DFT results

rev-vdW-DF2 gives orthorhombic BrCdSb (Cmcm) a calculated band gap E_g of 0.0 eV. r2SCAN meta-GGA gives rhombohedral Co11Ge5Mn4(11-20) surface (R-3m) a r2SCAN-calculated oxygen adsorption energy ΔE_O of -0.86 eV, a r2SCAN-calculated nitrogen adsorption energy ΔE_N of -0.94 eV and a difference in adsorption energies (N minus O) at the r²SCAN level of -0.079 eV. HSE06+D3 predicts that orthorhombic ordered CdSe0.2S0.8 (Cmc2_1) has a formation energy from the elements of -0.7 eV/atom. r2SCAN meta-GGA gives orthorhombic BCo2Fe (Pnma) a site magnetic moment (max.) of 2.79 μ_B, a volume magnetization μ_0M of 1.71 T and a modulus of the electron spin polarization P(E_F) of 54 %. r2SCAN meta-GGA gives tetragonal GeMoSi (I4mm) a shear modulus G of 173 GPa and an E of 401 GPa. r2SCAN meta-GGA predicts that cubic C27PdSi26(100) surface (F-43m) has a surface energy γ of 3.3 J/m². r2SCAN meta-GGA predicts that an isolated Cl solute atom in trigonal Al4C4Zr (P-3m1) has a ΔH_sol(Cl on C site) of -1.10 eV, an E_sol(Cl_C) at the solubility limit of 1.15 eV and a relaxation volume of Cl on the C site of 10.7 Å³. GGA-PBEsol predicts that an isolated C solute atom in orthorhombic NPtTi2 (Cmcm) has a ΔH_sol(C on N site) of -0.86 eV, an E_sol(C_N) at the solubility limit of 0.23 eV and a relaxation volume of C on the N site of 1.6 Å³. the study of adsorption in HSE06 (starting from r²SCAN's structures) gives tetragonal BW2(001) surface (I4/mcm) an E_ads(H) from HSE06 of -0.94 eV. revTPSS gives orthorhombic Mg4PdSr (Pmma) a volume per atom of 25 Å³/atom. HSE06 hybrid DFT gives CuHg2GaTe4 (I-4) a calculated smallest direct gap of 0.55 eV and a calculated band gap including spin-orbit coupling of 0.28 eV. r2SCAN meta-GGA predicts that orthorhombic N5Sc4Zr(010) surface (Immm) has a surface energy γ of 1.4 J/m². HSE06 hybrid DFT predicts that orthorhombic N3TaTh (Pnma) has a lowest antisite pair formation energy of 0.15 eV. r2SCAN meta-GGA gives tetragonal Bi2CdSn (I-42d) a bulk modulus B_0 of 36 GPa. r2SCAN meta-GGA gives tetragonal SnTeZr(001) surface (P4/nmm) a r²SCAN adsorption energy E_ads of molecularly adsorbed H2O of -0.62 eV. r²SCAN+rVV10 predicts that cubic ordered Mg0.25Zn0.75S(331) surface (P-43m) (remark: may be polar) has a surface energy γ of 0.9 J/m². r²SCAN+rVV10 predicts that orthorhombic LuRbS3Zn (Cmcm) has a magnetic moment of 0.0 μB/atom. r²SCAN+rVV10 gives rhombohedral MgSe2Tl2 (R-3m) a magnetic moment of 0.0 μB/atom. r2SCAN meta-GGA predicts that monoclinic C3Mo2Th2 (C2/m) has a shear modulus G of 93 GPa and an E of 235 GPa. r2SCAN meta-GGA gives Sr5Ti2N6 (P-1) a density ρ of 4.50 g/cm³, an energy relative to competing phases of -15 meV/atom and a cohesive energy (E_coh) of 4.92 eV/atom. r²SCANh gives monoclinic CaCd15Hg16O32 (C2/m) a formation energy from the elements of -0.9 eV/atom. r²SCAN+rVV10 predicts that interstitial Ni in SrZnBi2 (I4/mmm) has a binding energy (BE) of one additional Ni atom of -0.33 eV, a change in cell volume induced by one extra nickel atom of 3.9 Å³ and a ΔM_tot of the cell on adding one Ni atom of 0.59 μ_B. r2SCAN meta-GGA gives Be2GeSiAs4 (I-4) a formation energy from the elements of -0.3 eV/atom. r2SCAN meta-GGA gives orthorhombic Ba5Ga4Se10(101) surface (Fmm2) a surface energy γ of 0.4 J/m². r²SCAN+U+rVV10 gives the (11-20) surface of 2H-AgGaO2 (P63/mmc) a surface energy γ of 1.4 J/m². the study of doping limits (r²SCAN, against HSE06's band edges) gives Ag2Hg2Te3O12 (P21/c) an n-type Fermi-level pinning position below the conduction band edge of -0.36 eV and a p-type doping limit above the VBM of 1.09 eV. r2SCAN meta-GGA predicts that rhombohedral CaLa2O6Sn (R3) has a bulk modulus B_0 of 126 GPa. HSE06 hybrid DFT predicts that ScVO3 (Ibca) (remark: the magnetic order is undecided) has a site magnetic moment (max.) of 1.55 μ_B, a volume magnetization μ_0M of 0.42 T and a ferromagnetic stabilization energy relative to the lowest competing magnetic order of -1 meV per magnetic atom. r²SCAN+rVV10 predicts that rhombohedral MnSn2Te4(0001) surface (R-3m) has a surface energy γ of 0.2 J/m². r²SCAN+D4 gives monoclinic HfTe3 (P2_1/m) a shear modulus G of 18 GPa and an E of 44 GPa. r2SCAN meta-GGA gives LiMoSbO6 (Pna21) a density ρ of 4.76 g/cm³, an energy relative to competing phases of 176 meV/atom and a cohesive energy (E_coh) of 4.78 eV/atom. r²SCAN, against HSE06's band edges gives Si-site Cu (Cu_Si) in moganite (O2Si) (C2/c) a depth of the donor charge transition level from the CBM of 7.16 eV, an acceptor transition level relative to the valence band maximum of 2.56 eV, an ionisation energy of the defect's deepest level with respect to the closer band edge of 2.85 eV, a defect emission peak energy of 4.03 eV and a defect capture barrier E_b (classical) of 4.55 eV.